Computed values

6-cation-layer brookite TiO2(001) slab in vacuum, indices for (a, b, c) = (9.2, 5.4, 5.1) Å, 2 HF(ads) per 50 Å² on each side
functional: r2SCAN on r2SCAN+rVV10 geometries
remark: not checked against measurements; these methods wrongly put other TiO2 phases below rutile
excess energy over bulk rutile (space group P42/mnm) and isolated HF at 0 K: -16.7 meV per cation
energy of the bulk counterpart above bulk rutile (P42/mnm): -28.7 meV per cation